Relaxed structures from a DFT study of Mg on Si's site next to Ti on Si's site in SiC (P63mc); 4H polytype

They can include metastable forms, forms that only their symmetry keeps from distorting, and reference structures, such as a clean host or a free molecule. Many lattices were held, and may come from another functional. Learned potentials proposed many of the starting structures, and made any amorphous part.

A supercell with the defect (48 C, 1 Mg, 46 Si and 1 Ti atoms, charge -1, net moment 1 μB), relaxed in r2SCAN:
96
Lattice="9.2337 5.3311 0 -9.2337 5.3311 0 0 5.3311 10.0772" pbc="T T T"
Si -3.087 5.341 0.001
Si 3.077 5.338 0.002
Si -1.567 7.986 0.009
Si 1.556 7.992 0.01
C 1.54 2.662 1.886
C -6.156 5.329 1.887
C -3.077 5.33 1.894
C 0.001 5.331 1.888
C 3.076 5.329 1.893
C 6.152 5.326 1.892
C -4.617 7.994 1.891
C -1.543 7.997 1.897
C 1.54 7.997 1.898
C 4.614 7.994 1.887
C -1.538 2.659 1.987
C 0 10.649 2.068
Si 0.006 1.753 2.545
Si -4.622 4.44 2.515
Si -1.536 4.439 2.529
Si 1.538 4.434 2.517
Si 4.619 4.439 2.519
Si -6.158 7.102 2.515
Si -3.079 7.107 2.524
Si 0 7.108 2.521
Si 3.078 7.106 2.521
Si 6.154 7.1 2.527
Si -1.527 9.783 2.541
Si 1.528 9.783 2.54
C 1.541 4.443 4.411
C -1.537 4.454 4.423
C -6.152 7.102 4.41
C -3.077 7.106 4.417
C 0.002 7.111 4.418
C 3.082 7.101 4.411
C 6.147 7.101 4.422
C -4.616 9.766 4.41
C -1.555 9.766 4.438
C 1.56 9.764 4.435
C 4.617 9.766 4.407
C 0.011 12.455 4.444
Si -3.085 5.328 5.03
Si 0.005 5.333 5.046
Si 3.084 5.326 5.032
Si -7.687 7.998 5.038
Si -4.618 7.992 5.035
Si -1.541 8.001 5.047
Si 1.549 7.997 5.035
Si 4.615 7.993 5.04
Si 7.693 8 5.03
Si -3.082 10.659 5.045
Si 0.004 10.665 5.024
Si 3.083 10.657 5.044
C 0.008 5.333 6.938
C -4.618 7.991 6.919
C -1.533 8.005 6.933
C 1.55 7.999 6.903
C 4.614 7.996 6.926
C -6.141 10.655 6.908
C -3.079 10.668 6.923
C 0.003 10.672 6.915
C 3.08 10.664 6.929
C 6.138 10.653 6.902
C -1.552 13.326 6.914
C 1.555 13.327 6.916
Si -1.566 6.212 7.544
Si 0.029 8.898 7.54
Si 0.002 14.197 7.53
Si 1.573 6.232 7.562
Si -6.153 8.889 7.556
Si -3.093 8.895 7.55
Si 3.08 8.888 7.561
Si 6.151 8.887 7.556
Si -4.615 11.552 7.563
Si -1.538 11.551 7.55
Si 1.542 11.555 7.555
Si 4.614 11.551 7.561
C -1.715 6.209 9.345
C 1.715 6.313 9.374
C -3.191 8.953 9.408
C 0.128 8.952 9.394
C -1.538 11.537 9.448
C -0.005 13.986 9.371
C -6.17 8.896 9.452
C 3.109 8.913 9.454
C 6.142 8.877 9.453
C -4.591 11.566 9.457
C 1.553 11.557 9.453
C 4.584 11.555 9.455
Ti -1.533 7.992 10.028
Mg 0.017 5.352 10.07
Si 1.582 8.001 10.057
Si 4.618 8 10.076
Si -6.141 10.685 10.064
Si 0.018 10.674 10.069
Si 6.124 10.662 10.071
Si 4.596 13.331 10.071

A supercell with the defect (48 C, 1 Mg, 46 Si and 1 Ti atoms, charge -1, net moment 1 μB), relaxed in HSE06:
96
Lattice="9.2337 5.3311 0 -9.2337 5.3311 0 0 5.3311 10.0772" pbc="T T T"
Si -3.086 5.342 0.001
Si 3.077 5.339 0.001
Si -1.577 7.981 0.014
Si 1.566 7.99 0.015
C 1.54 2.661 1.885
C -6.155 5.329 1.887
C -3.076 5.33 1.894
C 0.001 5.331 1.888
C 3.076 5.329 1.893
C 6.152 5.325 1.892
C -4.617 7.994 1.891
C -1.544 7.996 1.898
C 1.541 7.997 1.9
C 4.614 7.994 1.887
C -1.537 2.658 1.983
C 0.001 10.647 2.071
Si 0.008 1.753 2.546
Si -4.621 4.44 2.514
Si -1.536 4.439 2.529
Si 1.539 4.434 2.516
Si 4.619 4.439 2.519
Si -6.158 7.102 2.515
Si -3.08 7.107 2.525
Si 0 7.108 2.521
Si 3.079 7.106 2.522
Si 6.154 7.1 2.527
Si -1.528 9.782 2.543
Si 1.531 9.783 2.543
C 1.541 4.443 4.412
C -1.536 4.453 4.423
C -6.152 7.102 4.41
C -3.078 7.105 4.417
C 0.002 7.111 4.418
C 3.083 7.101 4.411
C 6.147 7.101 4.421
C -4.616 9.766 4.41
C -1.556 9.766 4.439
C 1.561 9.764 4.436
C 4.617 9.766 4.407
C 0.011 12.455 4.444
Si -3.085 5.327 5.03
Si 0.005 5.334 5.045
Si 3.084 5.326 5.032
Si -7.686 7.998 5.037
Si -4.618 7.992 5.035
Si -1.541 8.001 5.047
Si 1.549 7.997 5.036
Si 4.615 7.993 5.04
Si 7.692 7.999 5.028
Si -3.083 10.659 5.045
Si 0.004 10.665 5.022
Si 3.083 10.657 5.044
C 0.008 5.335 6.939
C -4.618 7.992 6.92
C -1.533 8.005 6.931
C 1.55 7.999 6.903
C 4.614 7.996 6.927
C -6.142 10.656 6.908
C -3.08 10.668 6.924
C 0.003 10.672 6.915
C 3.081 10.665 6.929
C 6.138 10.653 6.902
C -1.553 13.326 6.913
C 1.555 13.328 6.916
Si -1.567 6.214 7.541
Si -3.093 8.895 7.549
Si 0.03 8.898 7.539
Si -1.538 11.55 7.549
Si 0 14.198 7.517
Si 1.573 6.234 7.563
Si -6.153 8.891 7.556
Si 3.079 8.889 7.562
Si 6.15 8.888 7.555
Si -4.616 11.553 7.564
Si 1.541 11.555 7.554
Si 4.614 11.551 7.562
C -1.718 6.214 9.345
C 1.714 6.312 9.375
C 0.124 8.949 9.395
C -3.186 8.952 9.41
C -1.536 11.538 9.448
C -0.006 13.968 9.366
C -6.168 8.899 9.453
C 3.11 8.917 9.455
C 6.141 8.878 9.453
C -4.589 11.566 9.458
C 1.551 11.559 9.452
C 4.583 11.557 9.455
Ti -1.534 7.99 10.026
Mg 0.018 5.361 10.074
Si 1.587 8.001 10.054
Si 4.616 8 10.075
Si -6.14 10.688 10.063
Si 0.019 10.673 10.068
Si 6.121 10.662 10.07
Si 4.597 13.332 10.07

A supercell with the defect (48 C, 1 Mg, 46 Si and 1 Ti atoms, charge -1, net moment 1 μB), relaxed in PBEsol:
96
Lattice="9.2337 5.3311 0 -9.2337 5.3311 0 0 5.3311 10.0772" pbc="T T T"
Si 4.619 2.666 0
Si -3.084 5.338 0.003
Si 3.072 5.335 0.003
Si -1.556 7.993 0.003
Si 1.543 7.993 0.003
C 1.538 2.662 1.889
C -6.156 5.327 1.889
C -3.078 5.33 1.895
C 0 5.332 1.888
C 3.076 5.327 1.894
C 6.151 5.325 1.892
C -4.618 7.993 1.891
C -1.543 7.998 1.894
C 1.54 7.997 1.896
C 4.614 7.993 1.887
C -1.539 2.66 1.983
C 0.001 10.656 2.072
Si 0.005 1.757 2.548
Si -4.621 4.438 2.516
Si -1.537 4.441 2.527
Si 1.537 4.436 2.518
Si 4.618 4.438 2.52
Si -6.158 7.102 2.516
Si -3.077 7.108 2.522
Si -0.001 7.11 2.519
Si 3.076 7.106 2.519
Si 6.153 7.099 2.526
Si -1.528 9.782 2.539
Si 1.529 9.78 2.54
C 1.541 4.443 4.411
C -1.536 4.454 4.422
C -6.152 7.101 4.41
C -3.077 7.106 4.415
C 0.002 7.111 4.415
C 3.083 7.1 4.41
C 6.148 7.101 4.421
C -4.615 9.765 4.41
C -1.556 9.766 4.436
C 1.561 9.764 4.436
C 4.617 9.766 4.407
C 0.012 12.459 4.446
Si -3.084 5.328 5.029
Si 0.004 5.334 5.044
Si 3.084 5.325 5.03
Si -7.686 7.999 5.041
Si -4.617 7.992 5.035
Si -1.54 8.001 5.044
Si 1.548 7.996 5.032
Si 4.616 7.992 5.041
Si 7.693 8.001 5.031
Si -3.082 10.659 5.045
Si 0.004 10.666 5.019
Si 3.083 10.657 5.045
C 0.006 5.332 6.936
C -4.616 7.989 6.92
C -1.531 8.005 6.928
C 1.549 7.998 6.903
C 4.615 7.995 6.928
C -6.14 10.652 6.907
C -3.078 10.667 6.924
C 0.002 10.673 6.913
C 3.081 10.663 6.93
C 6.139 10.653 6.902
C -1.552 13.328 6.914
C 1.558 13.327 6.917
Si -1.564 6.215 7.539
Si 0.028 8.899 7.537
Si 0.005 14.194 7.543
Si 1.572 6.228 7.551
Si -6.151 8.886 7.558
Si -3.089 8.892 7.55
Si 3.079 8.886 7.562
Si 6.152 8.888 7.558
Si 4.616 11.549 7.562
Si -4.615 11.551 7.563
Si -1.537 11.553 7.552
Si 1.541 11.555 7.558
C -1.722 6.225 9.345
C 1.725 6.317 9.37
C -3.187 8.947 9.41
C 0.124 8.954 9.393
C -1.541 11.54 9.449
C -0.002 14.008 9.375
C -6.168 8.891 9.453
C 3.108 8.906 9.454
C 6.142 8.878 9.453
C 4.582 11.55 9.455
C -4.591 11.563 9.457
C 1.555 11.553 9.454
Ti -1.53 7.997 10.033
Mg 0.009 5.348 10.071
Si 1.573 8.007 10.065
Si -6.136 10.674 10.07
Si 0.015 10.678 10.069
Si 6.12 10.661 10.074
Si 4.597 13.325 10.072

A supercell with the defect (48 C, 1 Mg, 46 Si and 1 Ti atoms, charge -1, net moment 1 μB), relaxed in RPBE:
96
Lattice="9.2337 5.3311 0 -9.2337 5.3311 0 0 5.3311 10.0772" pbc="T T T"
Si 4.619 2.667 0
Si -3.085 5.339 0.002
Si 3.073 5.336 0.003
Si -1.557 7.992 0.004
Si 1.546 7.993 0.005
C 1.538 2.662 1.888
C -6.157 5.328 1.888
C -3.077 5.33 1.895
C 0 5.332 1.888
C 3.076 5.328 1.893
C 6.152 5.325 1.892
C -4.618 7.993 1.891
C -1.543 7.998 1.895
C 1.539 7.997 1.897
C 4.614 7.993 1.887
C -1.538 2.66 1.991
C 0.001 10.655 2.071
Si -4.621 4.439 2.515
Si -1.537 4.441 2.53
Si 1.537 4.436 2.518
Si 4.618 4.438 2.519
Si -6.158 7.102 2.516
Si -3.077 7.108 2.522
Si -0.001 7.11 2.519
Si 3.076 7.106 2.519
Si 6.152 7.099 2.528
Si -1.528 9.782 2.54
Si 1.528 9.781 2.54
Si 0.006 1.756 2.55
C 1.541 4.443 4.411
C -1.537 4.455 4.423
C -6.152 7.101 4.409
C -3.077 7.106 4.415
C 0.002 7.111 4.416
C 3.083 7.101 4.409
C 6.147 7.101 4.422
C -4.616 9.765 4.409
C -1.556 9.766 4.437
C 1.561 9.764 4.435
C 4.617 9.766 4.407
C 0.012 12.459 4.447
Si -3.085 5.328 5.029
Si 0.005 5.334 5.045
Si 3.084 5.325 5.029
Si -7.686 7.999 5.04
Si -4.618 7.992 5.034
Si -1.54 8.001 5.045
Si 1.548 7.996 5.032
Si 4.615 7.993 5.04
Si 7.693 8.001 5.03
Si -3.082 10.659 5.045
Si 0.004 10.666 5.019
Si 3.083 10.657 5.044
C 0.007 5.332 6.937
C -4.616 7.99 6.919
C -1.531 8.005 6.931
C 1.55 7.998 6.902
C 4.614 7.995 6.927
C -6.14 10.653 6.907
C -3.079 10.667 6.924
C 0.003 10.673 6.913
C 3.08 10.663 6.93
C 6.138 10.653 6.901
C -1.552 13.328 6.914
C 1.558 13.328 6.917
Si -1.564 6.213 7.539
Si -3.09 8.893 7.549
Si 0.029 8.899 7.537
Si 0.005 14.195 7.541
Si 1.572 6.229 7.552
Si -6.151 8.887 7.557
Si 3.079 8.886 7.561
Si 6.152 8.888 7.557
Si 4.616 11.549 7.562
Si -4.615 11.552 7.563
Si -1.537 11.553 7.551
Si 1.541 11.555 7.557
C -1.718 6.215 9.344
C 1.722 6.316 9.37
C -3.191 8.949 9.409
C 0.128 8.956 9.392
C -1.541 11.539 9.448
C -0.002 14.005 9.375
C -6.17 8.893 9.453
C 3.109 8.908 9.454
C 6.143 8.877 9.452
C -4.592 11.564 9.457
C 1.555 11.555 9.454
C 4.582 11.551 9.454
Ti -1.53 7.994 10.035
Mg 0.013 5.346 10.072
Si 1.576 8.007 10.064
Si -6.137 10.676 10.069
Si 0.016 10.678 10.068
Si 6.121 10.66 10.073
Si 4.596 13.327 10.071
